Computed values

Within HSE, the H_i–Si_La center in A-La2O3 (charge +1, spin 1/2, about C1 symmetry, nucleus: La with 7 O at 2.40 to 2.85 Å, 3.84 Å from the atom with the most spin) (remark: hardly checked against measurements for such a metal; this charge is never the stable one; probably depends on the cell's size; the orbital term is left out, and may be large; the isotropic part lacks core polarization) is found to have an A_iso(¹³⁹La) of 38.4 MHz and a b(¹³⁹La) (A∥ = a_iso + 2b) of 10.9 MHz.